ordered AlAs₀.₄Sb₀.₆ (I-4m2) / PBE+D3(BJ) / lowest zone-centre optic mode frequency (negative when imaginary): 54.17 cm⁻¹
NbW₃S₇Se (Pm), +1% biaxial strain in the (001) plane / GFN1-xTB (tight binding) / elastic strain energy: 2.278 meV per atom / mean in-plane normal stress in the tension-positive convention: 1.923 GPa
LuNbO₄ (P2₁) / PBE / electron band mass: 2.07 m_e
PtCuAl (F-43m) / PW91 / density of states within about 0.2 eV of the Fermi energy: 0.365 states/eV per atom / avg. Fermi velocity vF: 8.456 10⁵ m/s
MnSe (I-4m2), -2.4% biaxial strain in the (110) plane / PBE / net magnetization: 0.00 Bohr magnetons per atom
kyanite (Al₂SiO₅), +3% uniaxial strain along [001] / PBE / direction-averaged hole mass mh (harmonic mean): 2.496 m_e / elastic strain energy: 7.024 meV per atom / uniaxial stress (+ tensile, − compressive): 8.081 GPa
MnPtNi (P3m1) / PBEsol (remark: not the ground state) / avg. Fermi velocity vF: 3.036 10⁵ m/s / spin polarisation of the electronic states near the Fermi level: -7.93 % / largest single-site spin moment (m_max): 3.344 μB / direction-averaged ωp: 5.679 eV / in-plane Drude plasma frequency: 5.995 eV / Drude plasma energy ħω_p along the c axis: 4.990 eV
BaCaZr2O6 (P4/mmm), on the lattice of SrCaZr2O6 / HSE06@PBE / calculated E_gap: 5.12 eV
MnFe2Pd2Ni7 (P4mm) / PET-OMat-S (machine-learned potential) / lowest zone-centre optic mode frequency (negative when imaginary): 101.7 cm⁻¹
alpha-BeI₂ (Ibam) / LDA (remark: without LO-TO splitting) / highest Γ-point phonon frequency: 503 cm⁻¹
rock-salt KBr (Fm-3m) / SevenNet-0+D3(BJ) (machine-learned potential) / bulk modulus: 16 GPa [measured: bulk modulus 14.8 GPa (NaCl structure, 298 K, adiabatic)]
ScGaAl₂N₄ (Cm) / PBEsol / E_f: -1.28 eV/atom
PdNi₂ (I4/mmm) / PBEsol / density of states within about 0.2 eV of the Fermi energy: 1.613 states/eV per atom / avg. Fermi velocity vF: 2.620 10⁵ m/s / spin polarisation of the electronic states near the Fermi level: -76.67 % / largest single-site spin moment (m_max): 0.720 μB / direction-averaged ωp: 6.560 eV / in-plane Drude plasma frequency: 6.732 eV
Hf₂Zr₂AuCu (C2/m) / PBEsol / density of states within about 0.2 eV of the Fermi energy: 0.557 states/eV per atom
Ba2SnO4 (I4/mmm), on the lattice of Ba2PbO4 / PBE / average nearest-neighbor distance: 2.294 Å / average distance from the Sn site to its 6 nearest neighbors: 2.157 Å
Ga₄N₃Cl₃, 2D form, -2% uniaxial strain along a shortest lattice vector / HSE06@PBE (remark: doubtful) / EA: 3.66 eV